Crystal; Symmetry; Theory; Result
Mn3CoAs3; Pnma; r²SCAN; "density 6.68 g/cm³; energy above competing phases 94 meV/atom; cohesive energy 3.59 eV/atom; states at Fermi level 0.44 per eV per atom"
LiHf3NiPd2AlSn2; Imm2; r²SCAN; "density 9.84 g/cm³; energy above competing phases 17 meV/atom; cohesive energy 5.04 eV/atom"